Computed values

[LAK on r2SCAN geometries] amorphous In-Zn oxide (In:Zn = 2:1), O atom (bonded to 4 In; 2.58 Å from the defect) at an O vacancy (charge +2; the missing O was bonded to 3 In; nearest metals In at 2.2 Å, In at 2.4 Å, In at 2.6 Å, In at 3.2 Å and Zn at 3.3 Å) (remark: such values missed their lab check; a learned potential made the glass; the sign means little, as η is near 1): electric quadrupole coupling constant C_Q of the O-17 nucleus = -2.65 MHz
[HSE06-D3(BJ)//r2SCAN+rVV10] fluorinated monoclinic ZrO2(-111), with 18.0 F per nm², reaction Zr* + 4 F* + SiH4(g) → Zr vacancy + ZrHF3(g) + SiH3F(g) at a top Zr atom (originally bonded to already come out onto the surface, 6.4 Å from its site, and has 6 F), in a rebuilt form of the surface, 1.33 nm² cell (remark: r2SCAN+rVV10 missed its lab check on which materials etch; the surface has many rebuilt forms, and lower ones may exist; the surface is metastable, as it has a lower form): energy change of the overall reaction per etched atom = 3.52 eV